Calculated properties

Q: What does PBEsol give for a (100) film of GeSiN2O (about 10 Å thick (on the ordered crystal's own axes), with Sb for the outermost N)?
A: The average nearest-neighbor distance ⟨dNN⟩ is 1.812 Å, the z_max − z_min of the atomic positions is 10.29 Å and the nearest-neighbour separation between a substitutional atom and the host film is 2.519 Å.